Calculated properties

| crystal | symmetry | case | method | remark | result |
|---|---|---|---|---|---|
| AlB₃P₄ | Cm, monoclinic | - | GGA-PBEsol | - | calculated smallest valence-to-conduction band gap at the same k-point 0.624 eV |
| ordered In₀.₂₅Ga₀.₇₅As₀.₅Sb₀.₅ | R3m, rhombohedral | +3% biaxial strain parallel to (112̄0), zero out-of-plane strain | r2SCAN meta-GGA | without LO-TO splitting | highest optical phonon frequency at Γ 234 cm⁻¹ |